Computed values

With mBEEF, we obtain for MgSe7Y4 (space group No. 8) (+3% uniaxial strain along [010], other dimensions held) a computed bandgap of 1.3 eV.
Calculations on CaZrTeO6 (space group P312) with PET-MAD-S 1.6 (machine-learned potential) yield a volume per atom of 14 Å³/atom.